At the DFT-r2SCAN level, Si5CGe4 (I-4m2) (applied [110]–[001] shear of +3.6%) shows a lowest zone-center optical phonon frequency (negative if imaginary) of 84.66 cm^-1.
According to DFT-HSE06, AlGaAgRu (F-43m) has a cell volume per atom of 14.5 A^3/atom.